First-principles data

formula & space group & system & functional & remark & MLIP energy of adjacent coadsorbed H2S fragments (MLIP-relaxed structures) [eV] \\
\hline
Sc2Pt3Si5 & Ibam & (101) surface & PET-MAD, on structures that it relaxed and DFT didn't & on (101), S next to Sc and Si, H to Pt and Sc & -1.48 \\